formula, symmetry, system, functional, result, measured
GaAl2BN4, "I-4, No. 82", under biaxial strain of -3% in the (001) plane, HSE06, computed smallest direct gap 4.540 eV, -
chalcopyrite ZnSnAs2, -, under biaxial strain of +0.5% in the (001) plane, HSE06, "computed smallest direct gap 0.608 eV; energy relative to the unstrained cell 0.357 meV/atom; mean in-plane stress, positive in tension 0.456 GPa", "unstrained ZnSnAs2 (chalcopyrite, I-42d): band gap = 0.73 eV (300 K)"
RbCdCl3, "P63/mmc, No. 194", under biaxial strain of +0.75% in the (10-10) plane, ωB97X, computed smallest direct gap 9.646 eV, -
ScAsO3, "R3m, No. 160", cell parameters taken from YAsO3, r²SCAN, computed smallest direct gap 3.993 eV, -
LiZnAsO4, "I-4, No. 82", -, HSE06, computed smallest direct gap 5.447 eV; hole mass (harmonic mean over directions) 3.055 m_e, -
ZnPbF6, "R-3, No. 148", uniaxial [1-100] strain of +2%, GW (G0W0@r2SCAN), computed smallest direct gap 5.104 eV, -
NaHS, "P21/m, No. 11", -, optB88-vdW, computed smallest direct gap 3.257 eV, -
monoclinic AlNbO4, -, uniaxial [010] strain of +3%, HSE06, computed smallest direct gap 5.260 eV, -